r2SCAN predicts that Ca₂Mn₂Rh₂AsP₃ (C2, #5) has an avg. distance from P to its 5 NNs of 2.368 angstrom and an avg. distance from As to its 5 NNs of 2.450 angstrom.